formula  space group  system  functional  remark  surface energy [J/m2]  observed
hexagonal Ti3Co2Cu3 (10-10) surface  P-62m, hexagonal  film thickness 5.6 Å  WC  doubtful: it includes the strain energy of another functional's geometry  2.92  -
CsZnInCl6  P312  (11-20) surface, 12.9 Å film  HSE  -  0.06  -
tetragonal Y3PSb2 (100) surface  I4/mmm, tetragonal  film thickness 8.4 Å  HSE  doubtful: it includes the strain energy of another functional's geometry  1.12  -
Fe2Ge  I4/mmm  (110) surface, 10.8 Å film  HISS  doubtful: it includes the strain energy of another functional's geometry  0.64  -
tetragonal Sc2ZrPd (110) surface  P4/mmm, tetragonal  film thickness 11.6 Å  r²SCAN+SOC  -  1.35  -
GaAlAsSb  Pmm2  (010) surface, 18.8 Å film  HISS  doubtful: it includes the strain energy of another functional's geometry  0.69  -
monoclinic Fe6Ga2Al (100) surface  C2/m, monoclinic  film thickness 5.9 Å  SevenNet-l3i5 (machine-learned potential)  -  1.93  -
Nb4N5  I4/m  (110) surface, 19.3 Å film  MS-PBEl  doubtful: it includes the strain energy of another functional's geometry  2.03  -
rhombohedral YZrHCl (11-20) surface  R3m, rhombohedral  film thickness 5.3 Å  r²SCAN  doubtful: it includes the strain energy of another functional's geometry  0.86  -
hexagonal Co (0001) surface  P6/mmm, hexagonal  film thickness 5.6 Å  HSE  doubtful: it includes the strain energy of another functional's geometry  1.34  Co (phase not stated): mean surface energy 2.282 J/m² (high temperature, printed temperature unit doubtful)
orthorhombic PbBrI (110) surface  Pnma, orthorhombic  film thickness 10.0 Å  rMS-RPBEl  doubtful: it includes the strain energy of another functional's geometry  0.05  -
monoclinic NiGeP3 (010) surface  Cc, monoclinic  film thickness 21.1 Å  GGA-PBEsol  -  0.91  -
Ir4CoAl5  P4/mmm  (110) surface, 8.4 Å film  r²SCAN  doubtful  2.22  -
orthorhombic NaO (110) surface  Cmce, orthorhombic  film thickness 8.6 Å  HSE  -  0.56  -
tetragonal CuAlSe2 (101) surface  P42/m, tetragonal  film thickness 8.3 Å  PET-MAD-S 1.6 (machine-learned potential)  -  0.38  -
orthorhombic Ag4Cu (100) surface  Cmcm, orthorhombic  film thickness 7.9 Å  LDA  doubtful: it includes the strain energy of another functional's geometry  1.46  -